Formula  Symmetry  System  Method  Remark  Result
Ir  Fm-3m  Ru impurity on the (111) surface, Ru substituting for an edge Ir atom of the close-packed B-type step (triangular microfacet) on unreconstructed vicinal (332), terrace width 12.5 Å, one Ru per 8.1 Å of step  r2SCAN+rVV10 on rescaled PBEsol geometries  relaxed with another moment than this method's; a lower electronic state may be missing  μ(Ru) 1.1 Bohr magnetons
non-crystalline GeSe  -  reaction Ge-Se + HCl → Ge-Cl + H-Se of one molecule with one Ge-Se bond, single typical bond, r = 2.4 Å, nearest neighbors 2 Se + 2 Ge for the attacked Ge and 2 Ge for the leaving Se, θ(Ge–Se–Ge) = 96°  PBE0-D3(BJ) on r2SCAN+rVV10 geometries  the same calculation in r2SCAN+rVV10 missed its lab check on reaction energies; a learned potential made the glass; the attacked bond doesn't fully break  energy of the product minus that of the free molecule plus the empty glass 1.22 eV
O vacancy with added F near the interface of monoclinic HfO2(001) on amorphous SiO2  -  distance to interface 1 = 0.7 Å, in m-HfO2  HISS  one site in one model; its rebonding leaves an atom further out short of a bond; not checked against measurements  binding energy of F relative to a free F atom (positive if bound), charge state 0 before and after binding 6.38 eV; binding energy (positive if bound) relative to a free F atom (Fermi level at the CBM of monoclinic HfO2) 7.50 eV
reaction Ru(tmm)(CO)3* → Ru(tmm)(CO)2* + CO* on Al-terminated RuAl(100) precovered with 14.9 Al per nm²  -  1.61 nm² cell, tmm: trimethylenemethane  r2SCAN+rVV10//rev-vdW-DF2  the same calculation in rev-vdW-DF2 missed its lab check on clean surfaces' barriers; the saddle has no imaginary mode on a rigid slab; the surface itself rearranges; the layer is metastable; it binds differently on the clean surface  transition-state destabilisation relative to the clean surface, both energies referenced to the gas (positive = less stable) -1.54 eV
reaction Cu(hfac)2(g) + CH3CH(CH3)OH(g) → Cu(s) + 2 Hhfac(g) + CH3C(CH3)O(g)  -  Hhfac: hexafluoroacetylacetone (enol), hfac: hexafluoroacetylacetonate  r2SCAN+rVV10//rev-vdW-DF2  this method missed its lab check, putting depositions too far uphill  electronic contribution to the reaction energy 0.07 eV; ΔG_rxn (200 °C, each gas at 1 bar) -1.01 eV; ΔG_rxn (300 °C, each gas at 1 bar) -1.21 eV; ΔG_rxn (400 °C, each gas at 1 bar) -1.41 eV
wurtzite AlN  P63mc  Be on Al's site next to Mg on Al's site, charge 0, spin 1, about C1 symmetry, nucleus: Al with 4 N at 1.87 to 1.90 Å, 1.89 Å from the atom with the most spin  r2SCAN on HSE06 geometries  -  ²⁷Al quadrupolar coupling constant 4.92 MHz; atomic spin population (Voronoi partitioning) -0.003 electrons
sapphire (Al2O3)  -  Ca–Ca complex (Ca_Al–Ca_Al), charge -1, spin 1/2, about C1 symmetry, nucleus: Al with 6 O at 1.85 to 1.98 Å, 2.76 Å from the atom with the most spin  DD-PBE0 on HSE06 geometries  -  ²⁷Al quadrupolar coupling constant -2.64 MHz; atomic spin population (Voronoi partitioning) -0.005 electrons
amorphous In-Zn oxide (In:Zn = 1:3)  -  O atom (bonded to 1 In and 3 Zn; 3.63 Å from the defect) at an O vacancy (charge +2; the missing O was bonded to 1 In and 3 Zn; nearest metals Zn at 2.1 Å, Zn at 2.1 Å, In at 2.5 Å, Zn at 2.8 Å and In at 3.3 Å)  HSE06 on r2SCAN geometries  such values missed their lab check; a learned potential made the glass  ¹⁷O QCC (C_Q) -2.87 MHz
gaseous [InH3]2  -  name: indium trihydride dimer  binary-encounter-Bethe (BEB) theory on G0W0 levels//ωB97X-D3(BJ)  not checked against measurements  total ionisation cross section σ_ion for 12 eV electrons 0.494 Å²; total ionisation cross section σ_ion for 15 eV electrons 2.17 Å²; total ionisation cross section σ_ion for 20 eV electrons 4.71 Å²; total ionisation cross section σ_ion for 30 eV electrons 7.96 Å²; total ionisation cross section σ_ion for 50 eV electrons 10.6 Å²; total ionisation cross section σ_ion for 70 eV electrons 11.1 Å²
monoclinic HfO2  P21/c  C on O's site next to Zr on Hf's site, charge +1, spin 1/2, on the O site with 3 Hf at a mean 2.08 Å, about C1 symmetry, nucleus: Hf with 6 O at 2.07 to 2.25 Å and 1 C at 2.21 Å, 2.21 Å from the atom with the most spin  HSE06  -  atomic spin population (Voronoi partitioning) 0.016 electrons; atomic d spin population ρd (PAW sphere) 0.010 electrons
monoclinic ZrO2  -  vacancy–Nb complex (Va_O–Nb_Zr), charge 0, spin 1/2, on the O site with 4 Zr at a mean 2.21 Å, about C1 symmetry, nucleus: Zr with 6 O at 2.07 to 2.22 Å, 3.39 Å from the atom with the most spin  r2SCAN on HSE06 geometries  hardly checked against measurements for such a metal; the isotropic part lacks core polarization; in a test radical the isotropic part was over 25% off the all-electron value  Zr-91 spin-dipolar hyperfine constant A_dip (A∥ = A_iso + 2A_dip) 1.87 MHz
acetylacetone (enol) adsorbed on fluorinated bixbyite In2O3(111), with 10.1 F per nm²  -  coverage 0.56 per nm², intact  RPBE-D3//r2SCAN+rVV10  not checked against measurements; one of several forms of this termination  adsorbate binding energy Eb (more negative = stronger binding) -0.86 eV
CH3CH2OH(a) → CH3CH2O(a) + H(a) on Ru(0001) precovered with 1.3 2,3-dimethylbutadiene/nm²  -  1.59 nm² cell, dmbd: 2,3-dimethylbutadiene  rev-vdW-DF2  not checked against measurements  ΔE_rxn (species adsorbed separately) -0.69 eV
MoO2(acac)2 adsorbed on Mo(321) precovered with 1.2 acac per nm²  -  1.67 nm² cell, acac: acetylacetonate  rev-vdW-DF2  this method missed its lab check on clean surfaces; an adsorbed state may be short-lived  coverage-induced change in adsorption energy from the clean surface (positive if weaker) 1.00 eV
Si-N bond breaking by H2O (aqueous, Si3N4 cluster model Si(NH2)3-NH2)  -  extra explicit H2O: 6, medium: pure water, mechanism: associative  LC-ωPBE-D3(BJ)/SMD//B3LYP-D4  this method missed its lab check  G(reactant complex) − G(separated reactants) at 25 °C 5.4 kJ mol⁻¹; activation free energy from the separated reactants to the first transition state (Si–O bond formation) at 25 °C 63.8 kJ mol⁻¹; ΔG of the first intermediate (adduct) vs. separated reactants at 25 °C -10.2 kJ mol⁻¹; Gibbs energy ΔG of the 2nd intermediate (addition complex) relative to the infinitely separated reactants at 25 °C -16.3 kJ mol⁻¹; G(TS2) − G(separated reactants) for the Si–N bond-breaking step at 25 °C -8.2 kJ mol⁻¹; product-complex free energy at 25 °C, referenced to the free reactants -79.2 kJ mol⁻¹
Ge(100)-(2×1) surface made up of H–Ge–Ge–OH dimers with all OH groups on one side of the row  -  band of the rock of CH3 bonded to C (mixed with the rock of CH3 bonded to N; C-C stretch of CH3 bonded to C; the higher in wavenumber of 2 such; 4 modes per cell) at the reacting site after the step O-H* + Hf(NEtMe)4 → O-Hf(NEtMe)3* + HNEtMe, 1.3 nm² supercell  rev-vdW-DF2  the product may have lower forms  intensity-weighted mean harmonic frequency 1050 cm^-1
β-phase Si3N4 (0001) surface with areal densities of 6.0 NH2/nm² and 6.0 NH/nm²  -  band of the scissor of NH2 bonded to Hf and Si (mixed with the scissor of NH2 bonded to Hf; scissor of NH2 bonded to Si; 2 modes per cell) at the reacting site after the step N-HfCl(NH2)2* + NH3 → N-Hf(NH2)3* + HCl (earlier: HfCl4 binds at N-H and loses Cl as HCl, then NH3 replaces the grafted group's Cl with NH2, releasing HCl (twice)), 1.5 nm² supercell  PBEsol  not checked against measurements; the product may have lower forms; rough, from few k-points  IIR per cell (in-plane, x + y) 36 km/mol
gaseous Fe(OAc)3  -  name: tris(acetato)iron  ωB97M-V//ωB97X-D3(BJ)  -  O 2p character of the vertically ionized orbital 81 %; Fe 3d character of the vertically ionized orbital 14 %; root-mean-square orbital radius r_rms of the electron removed by vertical ionization 2.0 Å
amorphous gallium-zinc oxide (5:1 Ga:Zn)  -  Ga atom (bonded to 4 O; 3.96 Å from the defect) at interstitial H (charge -1; as a hydroxyl; nearest metals Ga at 2.4 Å, Ga at 2.6 Å, Zn at 2.6 Å, Ga at 2.7 Å and Zn at 2.9 Å)  r²SCAN  not checked against measurements; a learned potential made the glass; metals trap two of the electrons; includes a lasting rearrangement of the glass; without the cell's charged background, about 0.2 eV higher per unit of positive charge; with the core hole its sign may differ  initial-state contribution to the Ga 1s binding energy shift from the average over Ga atoms in the defect-free film 0.16 eV; change in the atom's initial-state Ga 1s binding energy on introducing the defect 0.17 eV
CoSi2  Fm-3m  Ir replacing Co (Ir_Co), element-rich limits at μi = μi(pure element) or where a vacancy formation energy reaches zero, other compounds neglected  r²SCAN  not checked against measurements  dissolution energy of Ir from bulk Ir (Co-rich) -0.16 eV; dissolution energy of Ir from bulk Ir (Si-rich) -1.39 eV
near-interfacial oxygen vacancy in the HfO2/Si(001) system  -  6.5 Å into the amorphous HfO2 from interface 1, the upper (001) face of silicon against HfO2  r²SCAN  one site in one model; one charge is only metastable; the same calculation in HSE06 missed its lab check  trap energy ET − EV for the +1/0 transition, referenced to the Si valence band 1.14 eV
surface reaction Si3H8_ad → SiH3SiHSiH3_ad + H_ad on Si-terminated Mo3Si(110) in the presence of 5.9 coadsorbed I per nm²  -  1.35 nm² surface supercell  RPBE//rev-vdW-DF2  it may split as it lands; the layer rearranges into a higher form than its reference, and a lower one may exist; the reactant is unbound in this method, so this means little  activation energy (Ea) relative to the adsorbed reactant state 2.13 eV
a shorted capacitor of wurtzite Al0.86Sc0.14N (0001) between Ni(111) electrodes  -  8 cation planes thick, ordered alloy with zigzag chains of the rarer cation, fcc Ni strained to fit the film, abrupt single-domain model  RPBE on r2SCAN+rVV10 geometries  the same calculation in HSE06 missed its lab check  electron barrier Φe at the interface with negative bound polarization charge 1.81 eV; φBn at the interface where P points from the film into the electrode 2.07 eV; depth of the valence-band maximum below the electrode Fermi level (P away from the interface) 1.73 eV; p-type Schottky barrier with polarisation pointing towards the interface 1.47 eV
N vacancy near the Si3N4/polar-Al0.25Ga0.75N interfaces  -  distance into Al0.25Ga0.75N from interface 1 of 3.9 Å, interface 1 being the metal-polar (0001) face of Al0.25Ga0.75N against Si3N4, neighbours 4 Ga  HSE06  one site in one model  total spin magnetisation in charge state -1 0.00 Bohr magnetons; minimum Ga–Ga distance across the vacancy (q = -1) 2.64 Å
the aqueous cleavage of the Si-Si bond of SiF3-SiH2F (a cluster model of silicon) by F⁻  -  3 further explicit waters, etchant at 1 mol/L, associative path  DLPNO-CCSD(T)/CBS//B3LYP-D4 plus ωB97M-V/SMD solvation  this method missed its lab check; no saddle was found, so a constrained structure stands in for it  activation free energy from the separated reactants to the first transition state (Si–F bond formation) at 25 °C 38.8 kJ mol⁻¹; ΔG_rel(TS3) vs. separated reactants, Si-Si dissociation, 25 °C 54.5 kJ mol⁻¹
bare W(110)  -  Cl atom (bonded to Si, and to W of the surface; one of 3 alike) of intact adsorbed SiCl4, coverage 0.88 per nm²  r2SCAN ΔSCF on r2SCAN+rVV10 geometries  not checked against measurements; at best metastable, as a reacted form is lower  Cl 2p3/2 binding energy shift relative to Cl bonded to Si in gas-phase SiCl4 (work function of the adsorbate-free surface added) -1.04 eV; Cl 2p3/2 BE shift, initial-state part (adsorbate-free surface WF added, reference: Cl bonded to Si in gas-phase SiCl4) 1.70 eV; Cl 2p3/2 BE shift due to final-state effects, referenced to Cl bound to Si in SiCl4 vapor (WF of the adsorbate-free surface added to the BE) -2.74 eV
2H-MoSe2  -  Rh replacing Mo (Rh_Mo)  DD-RSH-CAM  a charge may not be stable; a further charge may be stable  lowest stable charge state q -1 e
amorphous oxide with a metal composition of In:Ga:Zn = 1:2:1  -  Zn atom (bonded to 4 O; 2.57 Å from the defect) at an O vacancy holding two H (charge +2; as one H on metal and a hydroxyl; the missing O was bonded to 2 Ga and 1 Zn; nearest metals Ga at 1.6 Å, Zn at 2.7 Å, Ga at 2.8 Å, Ga at 2.8 Å and Ga at 3.1 Å)  LAK on r2SCAN geometries  such values missed their lab check; a learned potential made the glass  ⁶⁷Zn quadrupole coupling constant (C_Q) -22.3 MHz
P42/nmc tetragonal ZrO2, Eu on 6.25% of cation sites, compensating O vacancies on 1.56% of O sites  -  fully relaxed, single Zr30Eu2O63 SQS  r²SCAN  the same calculation in r2SCAN+rVV10 missed its lab check  ΔE vs. Pca2_1 4.8 meV per formula unit
cubic BAs  F-43m  Te replacing As (Te_As)  r2SCAN with HSE06 band edges + a hydrogenic model with r2SCAN's band mass  this method missed its lab check  (1+/0) defect level above the top of the valence band 1.78 eV; (1+/0) defect level below the bottom of the conduction band 0.05 eV
GeO2(110) (rutile, initially clean) following 1:2 O-to-F exchange of 1.9 O/nm²  -  surface unit cell of 1.07 nm²  r2SCAN+rVV10  sensitive to the slab's thickness  pre-modification mean Bader charge of surface Ge that becomes bonded to 1 added F 2.54 e; mean net atomic charge (Bader) after modification, surface Ge with 1 added F neighbours 2.61 e; mean Ge–O back-bond length before modification, for back bonds that stay intact, surface Ge bonded to 1 of the added F 1.907 Å; average backbond length to O after the modification for surface Ge bound to 1 of the added F (intact backbonds only) 1.895 Å
NbAl3  I4/mmm  Al vacancy migration, host-atom diffusion  r²SCAN  not checked against measurements; activation energies built on it missed their lab check  barrier to migration parallel to the (001) plane 1.04 eV; upper-bound activation energy for migration in three dimensions 1.32 eV